Simulation summary

Fe3Gd3Pb4 (I-43d) by PBE+U => lattice parameter a 9.934 Å
ordered Ga0.25Al0.75As (Cm), [001], [010] shear strain component = +1.5% by r2SCAN meta-GGA => avg. NN distance r_NN 2.450 Å, distance from arsenic to the closest atom in its first coordination shell 2.448 Å, longest As bond length in the first coordination shell 2.467 Å
BiSb5Sn3Te12, 2D slab by DFT (PBEsol) => enthalpy of formation -0.15 eV atom⁻¹
HAlO2, sheet by DFT (PBEsol) => calculated bandgap 4.33 eV
ordered AlSe0.5S0.5 (R3m) by PBE+D3(BJ) (remark: without LO-TO splitting) => maximum zone-center phonon frequency (no LO-TO splitting) 477 cm⁻¹
CoScSi (Pnma) by r2SCAN meta-GGA => D(E) averaged from about 0.4 eV below to about 0.4 eV above E_F 0.500 states/eV per atom
ordered ZrS0.5Se1.5 (P3m1) by GFN1-xTB (tight binding) (remark: doubtful: it relaxed to a cell whose proportions differ from the given one's by over 8%; without LO-TO splitting) => maximum zone-center phonon frequency (no LO-TO splitting) 283 cm⁻¹
Hf2NbO8Ti (Cmm2), [001], [100] shear strain component = +3% by DFT-LDA => largest local spin magnetic moment μ_spin 0.374 μ_B, E(ε) − E(0) 3.241 meV/atom, τ 3.016 GPa
Al2O6PbZr (Imm2) by DFT (PBEsol) => m_e* 1.05 m_0
CdZnSi2O6 (R3) by DFT (PBEsol) => calculated density 5.601 g/cm3, avg. NN distance r_NN 1.840 Å, lattice parameter a 4.834 Å, mean bond length between the Si site and its 6 nearest neighbours 1.804 Å
AgCo (P-6m2) by DFT (PBEsol) => calculated density 10.04 g/cm3, avg. NN distance r_NN 2.668 Å, lattice parameter a 2.668 Å, c-axis length 4.475 Å, mean bond length between the Ag site and its 12 nearest neighbours 2.693 Å
ordered PbS0.25Se0.75 (Pmm2), Pmm2 starting configuration by rev-vdW-DF2 (remark: doubtful) => m_e* 0.14 m_0
LiNbS3 (R-3), +1.5% strain along [1-100], no Poisson relaxation by PET-OMat-S (machine-learned potential) => E(ε) − E(0) 1.110 meV/atom, uniaxial tensile stress (negative in compression) 1.154 GPa
ordered Si0.5Ge0.5O2 (Cmmm) by PBE0@PBE => calculated min. direct gap 5.393 eV
AsLi2O6Ta (R-3) by DFT (PBEsol) => cell volume per atom 9.5 Å³ per atom
SSe2Sn6Te3 (C2) by LAK (remark: doubtful: the gap is so narrow that the bands may be crossed or inverted) => calculated min. direct gap 0.110 eV
NbW2S6, sheet, -2.4% uniaxial strain along a shortest lattice vector by DFT-LDA => transverse in-plane strain ε_trans 0.486 %
BiInNi2 (P4mm), P = 8 GPa by DFT (PBE) => cell volume per atom 17.3 Å³ per atom
BaBi4In4Sr (P-3m1) by PET-OMat-S (machine-learned potential) => compression modulus 29 GPa
C3Ge2PbSi4 (R3m) by r2SCAN meta-GGA => D(E) averaged from about 0.2 eV below to about 0.2 eV above E_F 0.140 states/eV per atom
AuBi8Pd (C222), (100) in-plane biaxial strain of -2% by DFT (PBEsol) => cell volume per atom 27.8 Å³ per atom
Ag3Cd (Pnnm), (100) in-plane biaxial strain of -0.5% by DFT (PBEsol) => longest Ag bond length in the first coordination shell 2.928 Å, strain perpendicular to the (100) plane 0.521 %
ordered Sc0.6In0.4N (I4/mmm) by PET-OMAD-S (machine-learned potential) => C44 120.3 GPa
HfO6SnZr (P3m1) by MACE-MPA-0 (machine-learned potential) (remark: without LO-TO splitting) => maximum zone-center phonon frequency (no LO-TO splitting) 600 cm⁻¹